At the DFT (r2SCAN) level, LaPdSi [I4$_{1}$md] shows a mean density of states in a window of roughly ±0.4 eV centred on E$_{F}$ of 0.594 states/eV per atom.
At the SCAN level, a neutral zirconium antisite on the magnesium site (site 1 of 2) in Mg$_{4}$ZrNb$_{3}$N$_{8}$ [R$\bar{3}$m] (32-atom host supercell) shows a mean density of states in a window of roughly ±0.4 eV centred on E$_{F}$ of 0.316 states/eV per atom.
At the rVV10 level, a neutral selenium vacancy (site 6 of 8) in ordered Hf$_{0.5}$Zr$_{0.25}$Ti$_{0.25}$Se$_{2}$ [P3m1] (36-atom host supercell) shows a mean density of states in a window of roughly ±0.4 eV centred on E$_{F}$ of 0.417 states/eV per atom.
At the DFT (PBEsol) level, Pd substituting for Ir (next to 4 Ir, 6 Ta and 2 W) in Ta3WIr4 [Pmmm] (1 in 16) shows a mean density of states in a window of roughly ±0.4 eV centred on E$_{F}$ of 0.636 states/eV per atom.
At the LDA+U level, PdCoO$_{2}$ delafossite shows a mean density of states in a window of roughly ±0.4 eV centred on E$_{F}$ of 0.215 states/eV per atom.
According to OFR2, PtSeTe [P3m1] has a mean density of states in a window of roughly ±0.4 eV centred on E$_{F}$ of 0.363 states/eV per atom.
At the DFT (PBEsol) level, Y substituting for Mn in MnFe2Si [Fm-3m] (1 in 8) shows a mean density of states in a window of roughly ±0.4 eV centred on E$_{F}$ of 0.727 states/eV per atom, a spin polarisation of the electronic states near the Fermi level of 72.68 %, a total spin moment m$_{s}$ of the cell of 20 Bohr magnetons and a maximum site-projected spin moment of 2.560 Bohr magnetons.
At the DFT (r2SCAN) level, I substituting for S (next to 2 Mo and 1 Ta) in a sheet of TaMoS2Se2 (1 in 12) shows a mean density of states in a window of roughly ±0.4 eV centred on E$_{F}$ of 0.391 states/eV per atom.
At the MS1 level, a neutral platinum vacancy (next to 4 Mo and 8 W) in ordered W$_{1.5}$Mo$_{1.5}$Pt [P$\bar{4}$m2] (32-atom host supercell) shows a mean density of states in a window of roughly ±0.4 eV centred on E$_{F}$ of 0.837 states/eV per atom.
According to HISS, Ta substituting for Sc (next to 1 Pd, 4 Rh and 3 Zn) in Sc4Rh2PdZn [R-3m] (1 in 16) has a mean density of states in a window of roughly ±0.4 eV centred on E$_{F}$ of 0.431 states/eV per atom.
According to r²SCAN+rVV10, Au substituting for Si in Co2HfSi2 [I4/mmm] (1 in 10) has a mean density of states in a window of roughly ±0.4 eV centred on E$_{F}$ of 0.503 states/eV per atom.
At the DFT (PBEsol) level, V substituting for Sc (12-fold site) in Sc4CSe3 [Cmmm] (1 in 16) shows a mean density of states in a window of roughly ±0.4 eV centred on E$_{F}$ of 0.409 states/eV per atom, a spin polarisation of the electronic states near the Fermi level of 4.61 %, a total spin moment m$_{s}$ of the cell of 1.145 Bohr magnetons and a maximum site-projected spin moment of 0.956 Bohr magnetons.